Simulation summary

hexagonal Cu2Ca2AsSb [P-6m2, #187]
functional: LDA
remark: doubtful: the average over energy may be far from the value at the Fermi level itself, and can even change the other way
mean density of states in a window of roughly ±0.4 eV centred on E_F: 0.247 states/eV per atom

CaAu6Si2 [P4/mmm], Cu substituting for Au (14-fold site), 1 in 24
functional: PBEsol
mean density of states in a window of roughly ±0.4 eV centred on E_F: 0.299 states/eV per atom

tetragonal Ir8Mo23Cd [I-4m2, #119]
functional: r²SCAN
mean density of states in a window of roughly ±0.4 eV centred on E_F: 0.926 states/eV per atom

tetragonal GaMnGe [P4/nmm, #129]
functional: HSE06
mean density of states in a window of roughly ±0.4 eV centred on E_F: 0.319 states/eV per atom
spin polarisation of the electronic states near the Fermi level: -27.15 %
largest local magnetic moment (spin contribution): 3.428 μ_B
lab value: ordered moment = 1.66 μB (Cu2Sb type, for Mn, M(I) site)